{"formula": "HfNi2As2", "sg": "P-3m1", "xc": "DFT-r2SCAN", "average DOS within approximately ±0.2 eV of the Fermi level [states/eV per atom]": 0.551}
{"formula": "orthorhombic Sc5PtPd2", "sg": "Fmmm", "xc": "HSE12s", "average DOS within approximately ±0.4 eV of the Fermi level [states/eV per atom]": 0.824}
{"formula": "Ga2Si2O7", "sg": "P21/c", "case": "(010) surface, 9.4 Å film", "xc": "HSEsol", "theoretical direct band gap [eV]": 4.502}
{"formula": "tetragonal Ba2Pt4NiGe3", "sg": "P-4m2", "xc": "DFT-HSE06", "average DOS within approximately ±0.4 eV of the Fermi level [states/eV per atom]": 0.527}
{"formula": "orthorhombic Sr2OBr2", "sg": "Ibam", "case": "P_O, on 1 of 6 sublattice sites", "xc": "DFT-PBEsol", "theoretical largest eigenvalue gap in the neighborhood of the Fermi level [eV]": 1.390, "theoretical ε(lowest unoccupied) − ε(highest occupied) [eV]": 0.273}
{"formula": "cubic Mg7PdC4", "sg": "Fd-3m", "case": "well-separated dopants", "xc": "DFT-r2SCAN", "shortest Pd···Pd pair distance d_min [Å]": 4.686}
{"formula": "SnGe5C2", "sg": "P1", "case": "neutral Sn vacancy, 32-atom cell", "xc": "optB88-vdW", "average DOS within approximately ±0.4 eV of the Fermi level [states/eV per atom]": 0.184}
{"formula": "rock-salt GaSb", "xc": "LAK", "theoretical band gap E_g [eV]": 0.00, "lab value": "GaSb (phase not stated): band gap 0.67 eV (near room temperature)"}